We ran r2SCAN on N_O in a-InGaZnO4 (at an O site originally bonded to Zn at 1.97 Å, In at 2.06 Å, In at 2.20 Å, In at 2.21 Å) (remark: a learned potential made the glass; not checked against measurements, and a related check on crystals missed; a single hole may be bound too weakly; one site in one model; the holes would rather be in the valence band) and found that its transition level below conduction band (+1/0) is 1.60 eV and its transition level above valence band (+1/0) is -0.35 eV.